Formula & Symmetry & Case & Functional & Result & experimental value \\
\hline
MoTaCN & P3m1, trigonal & - & r²SCAN & shear modulus 246 GPa; Young's modulus 601 GPa & - \\
Sc2AsSe & P63/mmc & - & r²SCAN & volume 20.6 Å³ per atom & - \\
W$_{2}$HfMg$_{4}$O$_{12}$ & R$\bar{3}$, rhombohedral & - & r²SCAN & volume 10.7 Å³ per atom & - \\
Ca3P2F4 & Pmm2 & - & r²SCAN & net magnetic moment 0.00 μB per atom & - \\
V$_{5}$MnO$_{12}$ & P2/c, monoclinic & - & r2SCAN+U & largest atomic moment 4.03 μB; magnetisation 0.52 T; lead of parallel spins over the best other order 9 meV per magnetic atom & - \\
SnGeTeSe & R3m & temperature: 300 & r2SCAN+rVV10 & lattice thermal conductivity along c at 300 K by the Boltzmann equation in r2SCAN 1.28 W/(m K) & - \\
BeSiP$_{2}$ & Pca2$_{1}$, orthorhombic & - & r²SCAN & volume 16.7 Å³ per atom & - \\
Ge$_{17}$Se$_{3}$ & Pmma, orthorhombic & - & HSE06 & net magnetic moment 0.00 μB per atom & - \\
ε-molybdenum(VI) oxide & - & - & PBEsol & refractive index by PBEsol's electronic permittivity 2.34; lowest phonon that joins the band edges 11.2 meV & MoO3 (Pnma): refractive index = 2.3 \\
(1$\bar{1}$0) ordered LaGa$_{1.5}$Al$_{0.5}$N$_{3}$ surface & P1, triclinic & - & r²SCAN & surface energy 1.31 J/m² & - \\
Tl2SrSb4Si4O20 & Pc & - & r2SCAN+rVV10 & formation energy -2.24 eV per atom & - \\
TiCs$_{4}$SiAs$_{4}$ & I222, orthorhombic & - & r²SCAN & bulk modulus 19 GPa & - \\
(100) PtSbSe surface & P2$_{1}$3, cubic & - & r2SCAN+rVV10 & work function 4.90 eV & - \\
(100) Nb$_{6}$Ta$_{3}$H$_{5}$O$_{7}$ surface & P4/mmm, tetragonal & - & r²SCAN & surface energy 1.57 J/m² & - \\
Fr$_{2}$SiO$_{3}$ & C2/m, monoclinic & - & PBEsol & net magnetic moment 0.00 μB per atom & - \\
sulvanite-type copper vanadium telluride & P$\bar{4}$3m, cubic & - & r2SCAN+rVV10 & formation energy -0.28 eV per atom & - \\